[PBEsol] rhombohedral Sb (No. 166), (101̄0) in-plane biaxial strain of -3%: mean density of states in a window of roughly ±0.2 eV centred on E_F = 0.132 states/eV per atom, total energy per atom referenced to zero strain = 12.23 meV/atom, average in-plane stress (σ_xx + σ_yy)/2 (tensile > 0) = -2.277 GPa
[WC] tetragonal Sr₄AuGa intermetallic (No. 123): mean density of states in a window of roughly ±0.2 eV centred on E_F = 0.870 states/eV per atom
[rev-vdW-DF2] CaCo2As2 (P-3m1): mean density of states in a window of roughly ±0.2 eV centred on E_F = 0.818 states/eV per atom
[HSE06] tetragonal BaPtPb₃ intermetallic (No. 107) (remark: doubtful): mean density of states in a window of roughly ±0.2 eV centred on E_F = 0.295 states/eV per atom
[PBEsol] trigonal tantalum niobium vanadium nitride (TaNb₂V₂N₅) (No. 156): mean density of states in a window of roughly ±0.2 eV centred on E_F = 0.150 states/eV per atom, G_Hill = 239.4 GPa, Young's modulus (Voigt–Reuss–Hill average) = 582.7 GPa, elastic modulus C11 = 617.6 GPa, elastic modulus C12 = 207.8 GPa, elastic modulus C13 = 151.0 GPa
[r2SCAN] orthorhombic NbVFe intermetallic (No. 74), under biaxial strain of +2.4% in the (010) plane, other dimensions fixed (remark: doubtful): mean density of states in a window of roughly ±0.2 eV centred on E_F = 0.856 states/eV per atom, spin polarization near the Fermi level = 27.13 %, maximum local spin moment = 2.177 μ_B, total energy per atom referenced to zero strain = -60.58 meV/atom, average in-plane stress (σ_xx + σ_yy)/2 (tensile > 0) = -0.074 GPa
[HSE12] Ga4AlN4As (I-4m2): mean density of states in a window of roughly ±0.2 eV centred on E_F = 0.035 states/eV per atom
[LDA] Heusler ZrNi₂Al: mean density of states in a window of roughly ±0.2 eV centred on E_F = 0.799 states/eV per atom, mean Fermi velocity ⟨v_F⟩ = 3.420 10⁵ m/s
[r²SCAN+rVV10+SOC] orthorhombic InGaPSb (No. 31), in the InGaAsSb lattice: mean density of states in a window of roughly ±0.2 eV centred on E_F = 0.015 states/eV per atom
[LDA (VWN)] rhombohedral Ba₂GaAl intermetallic (No. 160): mean density of states in a window of roughly ±0.2 eV centred on E_F = 0.745 states/eV per atom
[WC] orthorhombic PtGeTe (No. 31): mean density of states in a window of roughly ±0.2 eV centred on E_F = 0.172 states/eV per atom
[revTPSS] Ti3In (Pm-3n): mean density of states in a window of roughly ±0.2 eV centred on E_F = 1.319 states/eV per atom